DFT results

DD-r2SCAN gives a silicon–nitrogen defect pair (SiGa–NO) in InGaZnO4 (P2/m, No. 10) (cation-ordered structure, O site coordinated by 2 Ga + 2 Zn (mean distance 2.03 Å), total magnetic moment 1 μB for q = +1 and 0 μB for q = 0) (remark: such values missed their lab check) a vertical emission energy if radiative (electron capture at charge +1) of 0.55 eV, a vertical photoionization energy (electron release from charge 0) of 3.13 eV, a vertical emission energy if radiative (hole capture at charge 0) of 0.95 eV and a vertical photoionization energy (hole release from charge +1) of 3.53 eV. HISS predicts that a vacancy–zinc defect pair (VAl–ZnAl) in wurtzite AlN (P63mc, No. 186) (net spin moment: 2 μB for charge -2, 1 μB for charge -3, metastable defect configuration for charge -3) (remark: the pair isn't bound at some charges; such values missed their lab check) has a vertical emission energy if radiative (electron capture at charge -2) of 2.24 eV, a vertical photoionization energy (electron release from charge -3) of 4.00 eV, a vertical emission energy if radiative (hole capture at charge -3) of 2.61 eV and a vertical photoionization energy (hole release from charge -2) of 4.37 eV. HSE06 hybrid DFT gives Ta on Hf's site next to interstitial H in monoclinic HfO2 (P21/c) (net spin 0 μB at charge 0 and 1 μB at charge -1) (remark: the host also self-traps holes; such energies were too low in their lab check) a vertical emission energy if radiative (hole capture at charge -1) of 4.10 eV. HISS gives a sodium dopant on an aluminum site (NaAl) in sapphire (Al2O3) (spin magnetic moments of 3 and 2 μB in charge states +1 and 0, respectively) (remark: the spin is unsure; such values missed their lab check) a vertical emission energy if radiative (electron capture at charge +1) of 6.58 eV and a vertical photoionization energy (hole release from charge +1) of 2.87 eV.